Ge (germanium) in #227, Hf on Ge's site at the 30° Shockley partial, Burgers vector 1/6⟨112⟩, line along ⟨110⟩, glide plane (111), core structure: glide set, with its core atoms paired along the line, one defect per 16.1 Å of line / r²SCAN / dNN(Hf), bulk, q = 0: 2.61 Å / Löwdin charge of Hf in the bulk, charge state 0: 0.92 e / ΔV_rel (bulk, q = 0): 14.4 Å3
SiC (carborundum) in #216, Hf on Si's site at the antiphase boundary on (110), after a lateral shift from the ideal structure, charge state 0 / r²SCAN / dNN(Hf), site closest to fault plane: 2.084 Å / Hf nearest-neighbour distance far from the fault plane: 2.087 Å / ΔV_rel at a site remote from the fault plane: 10.0 Å3
Mo in Im-3m, Hf on Mo's site at the 1/2⟨111⟩ screw dislocation, Burgers vector 1/2⟨111⟩, line along ⟨111⟩, one defect per 8.1 Å of line / GGA-PBEsol / nearest-neighbor distance of Hf in the bulk: 2.76 Å / net charge on the hafnium atom from Löwdin population analysis, in the bulk: -0.17 e